Simulation summary

Zn2CaSr3 in #123; DFT-HSE06; calculated bandgap energy 0.00 eV
MnTiS4 in #10; DFT-r2SCAN; calculated bandgap energy 0.00 eV